Calculated properties

Q: What does r2SCAN+rVV10 give for initially bare α-Al2O3(1-102), after adsorbing 0.8 HBr per nm² (1.22 nm² cell) (remark: from a provisional projection)?
A: The avg. ICOHP (O–Al back bonds, intact), before modification, surface O binding 1 added H is -5.51 eV and the back-bond strength as mean ICOHP after modification, intact O–Al bonds of surface O bonded to 1 added H is -3.95 eV.

Q: What does r2SCAN+rVV10 give for initially bare Al(100), after adsorbing 3.1 S per nm² (1.27 nm² cell) (remark: a rebuilt layer, which a real surface needn't reach; from a provisional projection)?
A: The avg. ICOHP (Al–Al back bonds, intact), before modification, surface Al binding 1 added S is -2.06 eV and the mean ICOHP of the intact Al–Al back bonds after modification, for surface Al bonded to 1 added S is -1.74 eV.

Task: estimate the r2SCAN+rVV10 result for initially unpassivated NiAl(110) with sulfur adsorbed to an areal density of 13.0 atoms/nm² (cell area 0.92 nm²) (remark: a rebuilt layer, which a real surface needn't reach; from a provisional projection; r2SCAN+rVV10's magnetism here may be an artefact).
Answer: avg. ICOHP (Ni–Al back bonds, intact), before modification, surface Ni binding 1 added S -1.33 eV and back-bond strength as mean ICOHP after modification, intact Ni–Al bonds of surface Ni bonded to 1 added S -1.31 eV